When bond scission in a free Rh(CO)(PH₃) molecule to form Rh(PH₃) and CO is calculated with r²SCAN-D4//ωB97X-D3(BJ) (remark: not checked against measurements), the bond dissociation energy at 0 K is 2.03 eV.
When the reaction HF + Si(GeH₃)₄ → SiF(GeH₃)₃ + GeH₄ in aqueous solution (non-ionized species at 1 mol·L⁻¹ in pure water, solvent not modeled explicitly) is calculated with r²SCAN-D4/SMD//B3LYP-D4 (remark: checked against only a few measurements; the continuum hydrates HF too weakly), the Gibbs free energy of reaction at 25 °C is -69.0 kJ/mol.
We ran HSE06 on r²SCAN geometries on an O atom (bonded to 2 Ga and 2 Zn; 3.43 Å from the defect) at an O vacancy (charge 0; the missing O was bonded to 2 In and 1 Ga; nearest metals Ga at 1.5 Å, In at 1.8 Å, In at 2.4 Å, Zn at 3.2 Å and Zn at 3.2 Å) in amorphous InGaZnO₄ generated with a cooling rate of 3 K/ps (remark: such values missed their lab check; a learned potential made the glass) and found that its nuclear quadrupole coupling constant C_Q of ¹⁷O is 3.41 MHz.
We ran harmonic transition-state theory on r²SCAN+rVV10//rev-vdW-DF2 on breakdown of Zn(C₂H₅)F already adsorbed on tungsten (110) into ZnF* and C₂H₅* (remark: the same calculation in rev-vdW-DF2 missed its lab check on barriers; an adsorbate has partly split; no saddle, as the path falls straight to the products; further bonds break past the saddle) and found that its log10 of the forward rate constant in s⁻¹ at 200 °C is 12.4, its log10 of the forward rate constant in s⁻¹ at 300 °C is 12.1 and its log10 of the forward rate constant in s⁻¹ at 400 °C is 11.9.
When gaseous MoO(OH) (name: hydroxooxomolybdenum) is calculated with ωB97X-D3(BJ), the vibrational zero-point energy is 0.426 eV.
We ran PBEsol on cleavage through a sheet of interstitial N in the (0001) plane of Co (P63/mmc) (4.78 N per nm² or 1 per 4 primitive cells of the plane, neutral cell, cut between atomic planes 1.98 Å apart, with N on the relaxed surface after cleaving) and found that its work function (of the face with N) is 5.58 eV.
When CNH adsorbed on Al-terminated θ-CuAl2(001) is calculated with RPBE//rev-vdW-DF2 (remark: the same calculation in rev-vdW-DF2 missed its lab check), the formation energy E_f with respect to gaseous CH₄, NH₃ and H₂ is 2.51 eV.
We ran DD-r²SCAN on a Mg–Sn defect pair (MgSi–SnSi) in low quartz (SiO₂) (N↑ − N↓ equivalent to 2 μB at q = +2 and 1 μB at q = +1, higher-lying local minimum at q = +1) (remark: it has rearranged away from the named sites; the same atoms are lower as another defect; such barriers missed their lab check, and real ones can be far lower) and found that its nonradiative hole capture barrier in the Marcus approximation, charge state +1 before capture is 0.03 eV.
We ran ωB97X-D3(BJ) on gaseous SbF3⁻ (doublet, anion of: antimony trifluoride) and found that its vibrational zero-point energy is 0.117 eV.
When the reaction Ru(tmm)(CO)3 → Ru(tmm)(CO)2* + CO* (Ru(tmm)(CO)3 = tricarbonyl(trimethylenemethane)ruthenium) at a full inhibitor layer of hexanethiol (bound by HexSH → C6H13S* + ½ H2; 5.6 per nm²) on clean TiN(100) (in-plane cell area 1.78 nm²) is calculated with r²SCAN+rVV10 (remark: not checked against measurements; from a constrained structure, not a true saddle; other bonds change too), the ΔETS (vs. separated reactants) is 6.92 eV and the ΔE‡ shift of the TS level by the inhibitor (inhibited − uninhibited, best site on each) is 7.69 eV.
When an extra O atom in amorphous Ru70Ta30 (in one cell, at the most stable site, with nearby atoms Ta 2.06, Ta 2.07, Ta 2.13, Ru 2.14, Ru 2.23 Å away, without zero-point energy) is calculated with PBEsol on rescaled r²SCAN geometries (remark: not checked against measurements; a learned potential made the glass), the solution energy Es per dissolved atom at the energetically preferred site, from O₂ gas (spin S = 1) is -2.40 eV.
When the gas-phase dissociative ionization e⁻ + InCl2(NHtBu) → InCl2 + NHtBu⁺ (rearranged) + 2 e⁻ is calculated with B2GP-PLYP-D3(BJ)//ωB97X-D3(BJ) (remark: not checked against measurements), the 0 K thermochemical threshold energy is 7.69 eV.
When a substitutional nitrogen impurity (N_O) in amorphous Ga₂O₃ (in place of an O atom that had three Ga nearest neighbors at 1.79, 1.86 and 1.98 Å) is calculated with r2SCAN (remark: a learned potential made the glass; not checked against measurements, and a related check on crystals missed; a single hole may be bound too weakly; one site in one model), the correlation energy U is 1.13 eV.
We ran scalar-relativistic PBE0 on the Te–W pair (neutral atoms, isolated) (lowest state found, E(AB) − E(A) − E(B)) (remark: not checked against measurements) and found that its interaction potential at an internuclear distance of 0.9 Å is 469.3 eV and its interaction potential at an internuclear distance of 1 Å is 299.6 eV.
When trichloro(cyclopentadienyl)hafnium adsorbed on a full inhibitor layer of acetic acid (bound by AcOH + NH2* → C2H3O2* + NH3; 4.3 per nm²) on amorphous Si3N4 with 4.3 NH2 and 4.3 NH per nm² (1.16 nm² cell) is calculated with r²SCAN+rVV10 (remark: not checked against measurements; one patch of a glass that a learned potential made; the slab has a lower form), the non-dissociative adsorption energy (negative if bound) is -1.01 eV.
When substitutional F at the O site in a-InGaZnO with In:Ga:Zn = 4:1:1 (averaged over sites, Fermi level at EC, chemical potentials from ½F₂ and ½O₂) is calculated with HISS (remark: a learned potential made the glass; not checked against measurements; some sites trap no further electrons), the charged-state formation energy (q = +1) is -0.99 eV.
When the reaction SiCl3CH3(g) → SiCl2CH3* + Cl* (dissociative adsorption) at two neighbouring top atoms (bare Si and bare Si) on otherwise H-covered 4H-SiC(0001) (in-plane supercell area 0.98 nm²) is calculated with rev-vdW-DF2//r²SCAN+rVV10 (remark: r2SCAN+rVV10 missed its lab check on barriers; a spin crossing wasn't calculated; its electronic state is in doubt), the relative energy of the transition state (zero = separated reactants) is -0.35 eV.
When the reaction CCHCHCCCHO* + O* → CCHCHCCCO* + OH* on the Rh(211) surface is calculated with rev-vdW-DF2 (remark: this method missed its lab check), the reaction barrier referenced to the separately adsorbed reactants is 1.36 eV.
We ran r²SCAN+rVV10 on initially bare Al(111), after adsorbing 1.2 O per nm² (0.83 nm² cell) and found that its initial mean Bader charge of surface Al later bonded to 1 added O is 0.01 e, its avg. Bader partial charge, surface Al carrying 1 added O, after modification is 0.71 e, its average initial length of the Al–Al back bonds left unbroken by the modification, for surface Al atoms that bond to 1 added O is 2.833 Å and its dbb(Al–Al), mean over intact back bonds, after modification, surface Al bonded to 1 added O is 2.861 Å.
When a single Sb adatom at a close-packed step of Mo(110) is calculated with transition-state theory on RPBE with r²SCAN+rVV10's prefactor (remark: the same calculation in r2SCAN+rVV10 missed its lab check on barriers), the per-path rate constant for interlayer hopping down the step at 25 °C is 0.24 s⁻¹, the per-path rate constant for interlayer hopping down the step at 100 °C is 93 s⁻¹, the per-path rate constant for interlayer hopping down the step at 250 °C is 82000 s⁻¹ and the per-path rate constant for interlayer hopping down the step at 400 °C is 3.5e+06 s⁻¹.
We ran rev-vdW-DF2 on cyclo[CH₂CH₂CH₂CHCH]* on Si-terminated tetragonal MoSi₂(112) (remark: this method missed its lab check on binding energies) and found that its Gibbs adsorption energy within the harmonic approximation at 200 °C and 10 Pa is 0.03 eV, its Gibbs adsorption energy within the harmonic approximation at 300 °C and 10 Pa is 0.32 eV and its Gibbs adsorption energy within the harmonic approximation at 400 °C and 10 Pa is 0.60 eV.
We ran HSE06 on r²SCAN+rVV10 geometries on polar orthorhombic (Pca21) HfO₂ with Ce on 6.25% of the cation sites ((001) thin film, in-plane biaxial strain -2%, one Hf₃₀Ce₂O₆₄ quasirandom supercell, homogeneous ferroelectric switching with the path passing through the tetragonal polymorph) and found that its calculated band-gap energy (at the transition state) is 4.30 eV.
We ran r²SCAN+rVV10 on a free-standing (111) film of 4 cation layers cut from cubic P-43m HfO2 (bare, held to its symmetry) (remark: not checked against measurements; keeps its phase only while its symmetry is held) and found that its interlayer spacing between cation layers 1 and 2 (numbered from the surface with the higher vacuum level) is 2.871 Å, its interlayer spacing between cation layers 2 and 3 (numbered from the surface with the higher vacuum level) is 2.926 Å and its interlayer spacing between cation layers 3 and 4 (numbered from the surface with the higher vacuum level) is 2.869 Å.
When the first intermediate in the aqueous cleavage of the Si-Si bond of SiH(SiH3)2-SiH3 (a cluster model of silicon) by water (helped by NH3) (3 further explicit waters, etchant at 1 mol/L, associative path; at this point: adduct) is calculated with B3LYP-D4/C-PCM, the interatomic distance r(Si-Si) for the bond to the departing group is 2.345 Å, the Si-O bond length (entering group) is 1.883 Å and the angle of the new bond relative to the bond to the leaving group is 92 deg.
When the transition state of the gas-phase reaction HfCp2Cl2 + HOSiH2OSiH2OH → Hf(OSiH2OSiH2OH)CpCl2 + CpH (singlet path; second reactant: a molecular model of a pair of neighbouring silanols; surface modeled: silica) is calculated with ωB97X-D3(BJ), the breaking Hf–C bond length is 2.54 Å, the MBO(Hf–C) for the breaking bond is 0.82, the breaking H–O bond length is 1.28 Å, the MBO(H–O) for the breaking bond is 0.32, the r(Hf–O) for the bond being formed is 2.09 Å and the Mayer bond order of the incipient Hf···O bond is 0.65.
We ran optB88-vdW//rev-vdW-DF2 on the reaction CH3NH* → CH2NH* + H* on Al-terminated Al3Ti(110) (remark: not checked against measurements) and found that its reaction energy with each species adsorbed separately is 0.81 eV.
When Cl on O's site in amorphous In-Zn oxide (In:Zn = 1:3) (at an O site originally bonded to Zn at 2.02 Å, In at 2.11 Å, In at 2.11 Å, In at 2.45 Å) is calculated with HISS (remark: a learned potential made the glass; not checked against measurements; one site in one model), the V_O filling energy per ½Cl₂ (charge 0 vacant, +1 occupied, εF at the CBM, negative if energy is released) is -1.60 eV and the V_O filling energy per ½Cl₂ (charge +2 vacant, +1 occupied, εF at the CBM, negative if energy is released) is -1.15 eV.
We ran PBEsol + spin-orbit coupling + Landauer transport on P at the Σ3 (112)[1-10] symmetric tilt grain boundary in fcc Ir (interstitial, 5.52 solute atoms per nm²) (remark: the same calculation in r2SCAN missed its lab check on pure metals' clean boundaries; the solute changed the boundary's structure; may not be converged) and found that its increase in resistance-area product over the clean boundary is 0.102 fΩ m², its specific resistance (resistance × area) is 0.703 fΩ m², its ⟨R⟩, average electron reflection probability is 57.2 % and its G/A (Landauer) is 0.8137 ×10¹⁵ S/m².
When gaseous ReBr3 is calculated with PBE0-D3(BJ), the Re-Br bond distance, center to ligand is 2.383 Å, the central Re atomic charge from intrinsic atomic orbitals is 0.94 e and the QTAIM charge on the central Re is 1.25 e.
We ran rev-vdW-DF2 on adsorbed WO₂F on Si-terminated tetragonal WSi₂(112) and found that its d(W_ads–Si_surf), shortest is 2.57 Å, its minimum W(ads)-W(surf) bond distance is 3.31 Å, its d(O_ads–Si_surf), shortest is 1.69 Å, its W-F bond length of the adsorbed species is 1.92 Å and its W-O bond length of the adsorbed species is 1.93 Å.
We ran r2SCAN on a Pt–O defect pair (Pt_Si–Oᵢ) in Si-I (charge -1, Cs symmetry, local vibrational mode: the highest of 2, an asymmetric Si-O-Si stretch) and found that its change in harmonic vibrational frequency upon ¹⁸O labeling of the ¹⁶O atom of the defect is -51.3 cm-1.
When polar orthorhombic (Pca21) HfO₂ with Sn on 12.5% of the cation sites (unstressed, one Hf₂₈Sn₄O₆₄ SQS, +P to −P along the lowest unconstrained path located, 32 f.u. switched) is calculated with r²SCAN+rVV10 (remark: not checked against measurements; the saddle is unconfirmed), the switching barrier Eb is 46.3 meV per formula unit.